First-principles data

Compound & Symmetry & Case & Functional & Remark & Te 3d core-level binding energy shift from the defect-free crystal [eV] & Initial-state contribution to the Te 3d core-level shift relative to the perfect crystal [eV] & ΔE$_{B}$(Te 3d) due to final-state effects (vs. the pristine host) [eV] \\
\hline
zinc-blende CdTe & F-43m & Re on Cd's site, charge +1, atom: Te with 1 Re at 2.60 Å and 3 Cd at 2.93 Å, 2.6 Å from the defect & r2SCAN ΔSCF & such values missed their lab check, which had only other elements & 0.58 & 0.68 & -0.10 \\